Q: What does HSE give for Co2Ni3 (I4/mmm) (remark: doubtful: the cells may be in different spin or electronic states, so their differences needn't come from the stated change)?
A: The density of states within about 0.2 eV of the Fermi energy is 0.396 states/eV per atom and the spin polarisation in the vicinity of the Fermi level is -48.22 %.

Task: estimate the GGA-PBEsol result for the (100) face of NbRh (Pmma) (film 13.6 angstroms in thickness).
Answer: density of states within about 0.2 eV of the Fermi energy 0.725 states/eV per atom